{"compound": "a C dangling bond (backed by three Si) near the interface of SiO2 on the polar faces of 4H-SiC", "system": "0.8 Å into the 4H-SiC from interface 2, the C face, (000-1), of 4H-SiC against SiO2, total charge 0, reaction: C• + NH3 → C-NH2 + H", "method": "DFT-HSE06", "remark": "one path at one site in one model; not checked against measurements", "initial-state energy, EIS, with the lone neutral dangling bond and NH₃ in the gas phase as the energy zero [eV]": 1.09, "transition-state energy, ETS, with the bare neutral dangling bond and NH₃ in the gas phase as the energy zero [eV]": 2.97, "EFS relative to neutral DB + NH₃(g) [eV]": 2.15}
{"compound": "SiO₂/Si₀.₅Ge₀.₅(001) interface with the Si₀.₅Ge₀.₅ strained to Si", "system": "Si dangling bond (backed by two Si and one Ge, a model of the Pb1 centre) near the interface, 1.0 Å into the Si0.5Ge0.5 from interface 1, total charge 0, reaction: Si• + NH3 → Si-NH2 + H", "method": "HISS", "remark": "one path at one site in one model; the bonds that change differ from those named; the released atom ends up bonded, not free; not checked against measurements", "initial-state energy, EIS, with the lone neutral dangling bond and NH₃ in the gas phase as the energy zero [eV]": 0.12, "transition-state energy, ETS, with the bare neutral dangling bond and NH₃ in the gas phase as the energy zero [eV]": 2.00}